DFT results

## tetragonal Mn3Nb5 (P4/mmm)
DFT (PBEsol) results
reflectivity at 589 nm: 67.81 %
refractive index at 193 nm: 0.884
193 nm extinction coefficient: 3.010